Calculated properties

Formula, Symmetry, Theory, Average volume per atom [Å³/atom]
Tl5AlBi6 intermetallic, "I4/mmm, No. 139", PET-OMAD-S (machine-learned potential), 29.0